{"formula": "intermetallic LaRhIn2", "sg": "Cmcm", "xc": "HISS", "computed band gap [eV]": 0.00}
{"formula": "indium aluminum selenide InAlSe2", "sg": "I4/mcm", "case": "(100) facet, 4.1 Å film", "xc": "HSE06", "remark": "doubtful", "computed band gap [eV]": 0.38}